{"formula": "Rb₂S₅Si₃Sr₈", "sg": "Fmm2", "xc": "r2SCAN", "density [g/cm³]": 3.260, "mean distance to the nearest neighbour [Å]": 2.861, "lattice constant a [Å]": 12.20, "lattice constant b [Å]": 16.23, "lattice constant c [Å]": 11.48, "mean distance from the Rb site to its 3 nearest neighbours [Å]": 3.183}
{"formula": "CdSb₂Ti", "sg": "P3m1", "xc": "PBE", "density [g/cm³]": 5.864, "mean distance to the nearest neighbour [Å]": 2.801, "lattice constant a [Å]": 4.596, "lattice constant c [Å]": 6.251, "mean distance from the Ti site to its 4 nearest neighbours [Å]": 2.821}
{"formula": "TiNbCl6", "sg": "Fm-3m", "xc": "PBEsol", "density [g/cm³]": 2.716, "mean distance to the nearest neighbour [Å]": 2.371, "lattice constant a [Å]": 9.526, "mean distance from the Ti site to its 6 nearest neighbours [Å]": 2.367}
{"formula": "lutetium niobate", "sg": "P4̄m2", "xc": "PBE", "density [g/cm³]": 8.001, "mean distance to the nearest neighbour [Å]": 2.071, "lattice constant a [Å]": 3.566, "lattice constant c [Å]": 5.415, "mean distance from the Lu site to its 4 nearest neighbours [Å]": 2.141}